First-principles data

BaCa2Si6 in Immm by r²SCAN → elastic stiffness constant C$_{11}$ 67.3 GPa, elastic stiffness constant C$_{12}$ 34.7 GPa, elastic stiffness constant C$_{13}$ 42.3 GPa, elastic stiffness constant C$_{22}$ 97.8 GPa, elastic stiffness constant C$_{23}$ 43.5 GPa, elastic stiffness constant C$_{33}$ 132 GPa